Computed values

HSE predicts that GaAl3B2As6 in P3m1 has a calculated largest gap near EF of 0.904 eV and a calculated E_gap (HOMO-LUMO) of 0.904 eV. HSE gives intermetallic CoNiCu in P4/nmm a net spin moment of 0.84 μB per atom. BEEF-vdW predicts that intermetallic ZrWAg in P4/nmm has a density of electronic states g(E) within roughly 0.4 eV on either side of the Fermi level of 0.650 states/eV per atom. DFT-LDA gives Pt4ZnAu3 in Fmm2 a density of electronic states g(E) within roughly 0.4 eV on either side of the Fermi level of 0.774 states/eV per atom. PBEsol+D3 predicts that the ordered Rb0.5Li0.5Br(100) surface in Immm (4.3 Å slab) has an electron affinity (EA) of 1.76 eV. HISS predicts that the (001) surface of CoAsTe in P213 (8.9 Å film) has a calculated Eg of 1.22 eV. r2SCAN+SOC gives Ti3B4 in C2/m a density of electronic states g(E) within roughly 0.4 eV on either side of the Fermi level of 0.367 states/eV per atom. SG4 gives Si6C5Ge in Pm a density of electronic states g(E) within roughly 0.4 eV on either side of the Fermi level of 0.088 states/eV per atom. HSE12s gives ordered Mg0.4Cd0.6S in I-4m2 a calculated smallest valence-to-conduction band gap at the same k-point of 2.964 eV. GGA-PBEsol predicts that intermetallic Fe7Ni2 in P-3m1 (remark: without LO-TO splitting) has a highest phonon wavenumber at q = 0 (without LO–TO splitting) of 279 cm^-1. r²SCAN gives substitutional Zn on the Ta site (ZnTa) in beta-TaNO in P2_1/c (1/8 substitution) a cell spin magnetic moment of 1 Bohr magnetons and a max. atomic spin moment ms of 0.298 Bohr magnetons. SCAN+rVV10 gives intermetallic Ti6PdBi in Pm-3 a density of electronic states g(E) within roughly 0.4 eV on either side of the Fermi level of 1.020 states/eV per atom. r²SCAN predicts that the intermetallic Mg2PtSn(0001) surface in P6_3/mmc (4.2 Å slab) has an average nearest-neighbor distance ⟨dNN⟩ of 2.722 Å, a vertical distance between the film's topmost and bottommost nuclei of 2.781 Å and a shortest interatomic contact of 2.663 Å. MGGAC gives substitutional Hg on the Al site (HgAl) (4-fold site) in Ca2Al2O5 (calcium aluminum oxide) in Ima2 (1/8 substitution) (remark: doubtful: the moment doesn't fit the electron count, so bands are partly filled on this k-mesh) a cell spin magnetic moment of 0.777 Bohr magnetons and a max. atomic spin moment ms of 0.119 Bohr magnetons. GGA-PBEsol gives HfZrMn3Ge4 (hafnium zirconium manganese germanide) in Fmm2 a density of electronic states g(E) within roughly 0.4 eV on either side of the Fermi level of 0.516 states/eV per atom, a spin polarization near the Fermi level of 11.93 %, a max. atomic spin moment ms of 2.041 Bohr magnetons and an E_mix (ref. Hf2Mn3Ge4 and Zr2Mn3Ge4, both Fmmm) of -0.029 meV per atom. GGA-PBEsol gives a neutral Zn-on-In antisite (ZnIn) in Ti4ZnInN2 (titanium zinc indium nitride) in P-6m2 (32-atom supercell, elemental reference states) a formation energy E_f of 0.09 eV. HSE gives MgGa5AlN2P5 in P1 (middle pair) (remark: doubtful: it includes the strain energy of another functional's geometry) a pair interaction energy (negative = attractive) of -0.955 eV. r2SCAN+SOC gives intermetallic La5Pd2Au in I4/mcm a density of electronic states g(E) within roughly 0.4 eV on either side of the Fermi level of 1.054 states/eV per atom. DFT-LDA gives a two-dimensional crystal of Sn2PtSe6 (tin platinum selenide) in P-31m (number of layers: 4) a calculated smallest valence-to-conduction band gap at the same k-point of 1.038 eV. r²SCAN predicts that a neutral Zn-on-Sn antisite (ZnSn) in Cu2ZnSnO4 (copper zinc tin oxide) in C2/m (supercell of 32 atoms) has an average outward movement of the atoms coordinating the defect site of 0.056 Å and a maximum atomic displacement in the host lattice of 0.081 Å. r²SCAN predicts that the neutral Rb self-interstitial (Rb_i) in RbMg4Sb3 (rubidium magnesium antimonide) in P4/mmm (32-atom supercell, elemental reference states) has a formation energy E_f of 1.17 eV. HSE gives the intermetallic WIr2Al(110) surface in P4/mmm (4.0 Å slab) (remark: doubtful: it includes the strain energy of another functional's geometry) a surface energy per unit area of 3.11 J m-2. r²SCAN predicts that Pd6Ag2Cu3 in R-3m has a lattice parameter a of 2.759 Å and a cell length c of 72.41 Å. PBEsol+DMFT gives PdNi2S4 (palladium nickel sulfide) in I4_1/amd a largest persistent d-electron local moment in the paramagnet of 0.113 Bohr magnetons and a maximum instantaneous local moment of a d shell of 1.121 Bohr magnetons. evGW@r2SCAN predicts that Y3ScO6 (yttrium scandium oxide) in R-3 has a calculated largest gap near EF of 6.703 eV and a calculated E_gap (HOMO-LUMO) of 6.703 eV. r2SCAN+SOC predicts that AmI2 in P21/c has a net spin moment of 2.29 μB per atom. GGA-PBEsol predicts that a neutral Zn vacancy defect (VZn) in CaZnGe (calcium zinc germanide) in P31m (supercell of 27 atoms) has a density of electronic states g(E) within roughly 0.4 eV on either side of the Fermi level of 0.290 states/eV per atom. GGA-PBEsol gives SnAs4S7 in Cm a cell volume per atom of 21.7 Å3/atom. r²SCAN predicts that Cu substituting for Cd (site 4 of 4) in Cd6SeTe5 in R3 (1 in 12) has a lattice parameter a of 7.844 Å, a cell length c of 22.48 Å, a doped-site bond distance d_avg, averaged over the 4 nearest neighbours of 2.588 Å and a relative change in volume per atom of -2.830 %. PET-OMat-S (machine-learned potential) predicts that substitutional Hg on the Al site (HgAl) in intermetallic MgAg6Al in P4/mmm (1/4 substitution) has a substitution energy of 0.39 eV. r²SCAN predicts that the (010) surface of Fe4ZnGa in C2/m (4.0 Å film) has a density of electronic states g(E) within roughly 0.2 eV on either side of the Fermi level of 0.586 states/eV per atom, a spin polarization near the Fermi level of -42.92 % and a max. atomic spin moment ms of 2.936 Bohr magnetons. r²SCAN gives intermetallic RhPd4 in R-3m a lattice parameter a of 2.754 Å, a cell length c of 33.49 Å, a calculated density of 11.97 g/cm3, an average nearest-neighbor distance ⟨dNN⟩ of 2.721 Å and a shortest interatomic contact of 2.700 Å.